Within r2SCAN+rVV10, the reaction WCl5 → WCl4* + Cl* (dissociative adsorption) on clean Ag(111) (in-plane supercell area 1.15 nm²) is found to have a Bader charge of reacting Ag (TS) of 0.15 e, a Bader charge of reacting W (TS) of 1.67 e and a Bader charge of reacting Cl (TS) of -0.56 e.